First-principles data

CsBa2VCl8 (P2/m) / r2SCAN+U+rVV10 / site moments (V) 1.74 μB
Y2Si (#189) / DFT (r2SCAN) / bulk modulus 70 GPa
RaLuF5 (C2/c) / DFT (r2SCAN) / formation energy -4.3 eV/atom
NaW6CCl18 (#1) / r2SCAN+U+rVV10 / elastic constant (C24) -0.1 GPa / elastic constant (C25) -0.1 GPa / elastic constant (C26) 0.1 GPa / elastic constant (C34) -0.1 GPa / elastic constant (C35) 0.4 GPa / elastic constant (C36) 0.0 GPa
CaIrZnAl (C2/m), 193Ir Mössbauer spectrum / DFT (r2SCAN) / isomer shift against Ir metal (Ir) 1.29 mm/s
UNpO4 (#166) / r2SCAN+U shifted to the HSE06 gap / refractive index at 589 nm (across c) 2.96 / refractive index at 589 nm (along c) 3.35
Nb3Mo2Mn (#65) / DFT (r2SCAN) / states at the Fermi level 0.65 per eV per atom
Li2La3Pb4 (#12) / DFT (r2SCAN) / reflectance (450 nm) 51 % / reflectance (550 nm) 48 % / reflectance (633 nm) 49 % / reflectance (650 nm) 49 %
Ta6VPd (I4/mmm) / DFT (r2SCAN) / shear modulus 67.4 GPa / Young's modulus 182 GPa / Poisson ratio 0.35 / density 15.1 g/cm³ / hydrostatic bulk modulus 199 GPa / universal anisotropy index 0.26
Rb3RuF6 (#2) / DFT (r2SCAN) / site moments (Ru) 0.64 μB
HgMnPoO6 (#149) / DFT (r2SCAN) / energy above hull 126 meV/atom / cohesive energy 3.56 eV/atom / density 8.01 g/cm³ / formation energy with spin-orbit coupling -0.932 eV/atom
SrMg2Ag (#63) / DFT (r2SCAN) / mean Bader basin volume (Sr) 22.8 Å³ / mean Bader basin volume (Mg) 18.1 Å³ / mean Bader basin volume (Ag) 49.2 Å³